DFT results

Q: What does DFT (PBEsol) give for monoclinic Sc2Ga4AlInO12 in C2?
A: The volume is 11.4 Å³ per atom.

Q: What does HSE06 hybrid DFT give for In3P2As in I-4m2?
A: The energy relative to the P-4m2 order with 44% unlike pairs is 0.005 meV/atom.